DFT results

CaO8Pd4 in R-3m, no. 166 (+3% biaxial strain in the (0001) plane) was studied in MACE-MPA-0 (machine-learned potential), where its cell volume per atom equals 15 Å3/atom.
Within DFT-r2SCAN, Y6As2Sb3Bi in C2/m (-0.5% biaxial strain in the (001) plane) is found to have a cell volume per atom of 28 Å3/atom.
CoNiSb4V2 in P312, no. 149 was studied in DFT-PBEsol (remark: doubtful: it relaxed to a cell whose proportions differ from the given one's by over 8%), where its cell volume per atom equals 18 Å3/atom.
Pt3Se4Te4V in P3m1, no. 156 (spins alternating (0001) planes) was studied in r²SCAN+D3(BJ), where its cell volume per atom equals 23 Å3/atom.
Ni3PtY4 in P4/mmm, no. 123 was studied in DFT-PBEsol, where its cell volume per atom equals 19 Å3/atom.
Within DFT-PBEsol, Ag3Ti2 in I4/mmm, no. 139 (at 5 GPa) is found to have a cell volume per atom of 16 Å3/atom.
Within DFT-r2SCAN, AlMg3Pt4 in I4/mmm, no. 139 is found to have a cell volume per atom of 15 Å3/atom.
PtP in R-3m (-1.5% biaxial strain in the (0001) plane) was studied in PET-MAD-S 1.6 (machine-learned potential), where its cell volume per atom equals 17 Å3/atom.